First-principles data

HfSnSe2S2, 2D sheet, uniaxially strained in-plane by +0.8%, normal to a shortest lattice vector | PBE | strain energy 0.336 meV per atom | in-plane uniaxial stress (+ tensile, − compressive) 0.361 N/m
GaBP2 [P-4m2], (001)-plane biaxial strain: -3%, cell clamped out of plane | PBEsol | strain energy 24.85 meV per atom | average in-plane stress (tensile positive) -9.125 GPa
rock-salt PbSe, uniaxial strain ε = +3% along [110] | LDA | strain energy 4.491 meV per atom | uniaxial stress σ (positive in tension) 1.771 GPa
BaSrTi2O6 [P4/mmm], uniaxial strain ε = +1.5% along [001] | PET-OMat-S (machine-learned potential) | strain energy 2.009 meV per atom | uniaxial stress σ (positive in tension) 3.329 GPa
TiSnS4 [Imma], uniaxial strain ε = +1% along [010] | PBE | strain energy 0.332 meV per atom | uniaxial stress σ (positive in tension) 0.544 GPa
MnFeCo4Ni2 [P3m1], (0001)-plane biaxial strain: +2%, cell clamped out of plane | PET-OMat-S (machine-learned potential) | strain energy 11.79 meV per atom | average in-plane stress (tensile positive) 8.136 GPa
Ru2Ni2CuAl5 [P2/m], +1.2% uniaxial strain along [001] | PET-OMat-S (machine-learned potential) | strain energy 1.000 meV per atom | uniaxial stress σ (positive in tension) 2.054 GPa
HgTe [P3221], biaxially strained by +1% in the (0001) plane | SevenNet-0 (machine-learned potential) | strain energy 0.470 meV per atom | average in-plane stress (tensile positive) 0.221 GPa
SnS2, 2D sheet, in-plane εxx = εyy = +1.5% | PBE | strain energy 4.468 meV per atom | average in-plane stress (tensile positive) 1.209 N/m
SiGe [Pmm2], biaxially strained by +2.4% in the (001) plane | PET-OMat-S (machine-learned potential) | strain energy 10.26 meV per atom | average in-plane stress (tensile positive) 3.044 GPa
wurtzite MgTe [P63mc], -1.2% biaxial strain in the (0001) plane | SevenNet-0+D3(BJ) (machine-learned potential) | strain energy 1.577 meV per atom | average in-plane stress (tensile positive) -0.709 GPa
Mn2FeGe [Ama2], uniaxial strain ∥ [001]: -4.5%, transverse dimensions constant | PBE (remark: doubtful) | strain energy 28.28 meV per atom
BaCaTi2O6 [Fm-3m], (110)-plane biaxial strain: +3%, cell clamped out of plane | rigid-ion Morse (force field) | strain energy 25.72 meV per atom | average in-plane stress (tensile positive) 10.51 GPa
ZrTi5N6 [C2/m], uniaxial strain ε = +1.2% along [100] | PET-OMat-S (machine-learned potential) | strain energy 1.505 meV per atom | uniaxial stress σ (positive in tension) 3.991 GPa
Mg3CdS4 [P-43m], biaxially strained by -3% in the (111) plane | SevenNet-l3i5 (machine-learned potential) | strain energy 12.89 meV per atom | average in-plane stress (tensile positive) -2.988 GPa
Nb7V [P2/m], uniaxial strain ∥ [010]: +2.4%, transverse dimensions constant | GFN1-xTB (tight binding) | strain energy 6.258 meV per atom | uniaxial stress σ (positive in tension) 3.563 GPa
Ga3AlSb4 [Cm], (001)-plane biaxial strain: +2.4%, cell clamped out of plane | PBEsol+D3(BJ) | strain energy 12.76 meV per atom | average in-plane stress (tensile positive) 2.841 GPa
Cu3AsS4 [Pmn21], (001)-plane biaxial strain: +1.6%, cell clamped out of plane | PET-MAD-S 1.6 (machine-learned potential) | strain energy 5.309 meV per atom | average in-plane stress (tensile positive) 2.798 GPa
Mn2IrCu [Pmmm], uniaxial strain ε = -2.4% along [100] | PET-OMat-S (machine-learned potential) | strain energy 5.044 meV per atom | uniaxial stress σ (positive in tension) -5.514 GPa
HfTiZr2O8 [P-42m], -2% uniaxial strain along [001] | optB88-vdW | strain energy 4.747 meV per atom | uniaxial stress σ (positive in tension) -6.714 GPa
NbAs [I41md], biaxially strained by -2% in the (110) plane | SCAN | strain energy 17.32 meV per atom | average in-plane stress (tensile positive) -8.697 GPa
4H-SiC, uniaxial strain ε = +1% along [0001] | PET-OMat-S (machine-learned potential) | strain energy 1.676 meV per atom | uniaxial stress σ (positive in tension) 5.111 GPa
A15 Nb3Al [Pm-3n], +1% biaxial strain in the (110) plane | PBEsol (remark: doubtful) | strain energy -1.542 meV per atom
Al3NPAs [P3m1], biaxially strained by -0.8% in the (0001) plane | PBE | strain energy 1.393 meV per atom | average in-plane stress (tensile positive) -1.385 GPa